r²SCAN gives an O atom (bonded to 2 Ga and 1 Zn; 3.88 Å from the defect) at interstitial H (charge -1; as H on metal; nearest metals Ga at 1.5 Å, Zn at 2.7 Å, Ga at 2.8 Å, Ga at 3.0 Å and In at 3.0 Å) in underdense amorphous InGaZnO₄ of density 5.24 g/cm³ (remark: not checked against measurements; a learned potential made the glass; usually not the lowest form at this charge; without the cell's charged background, about 0.2 eV higher per unit of positive charge; with the core hole its sign may differ) an initial-state ΔBE(O 1s) vs. the O mean in the defect-free film of -0.16 eV and an O 1s binding energy shift without final-state effects, relative to the same atom in the absence of the defect of 0.11 eV.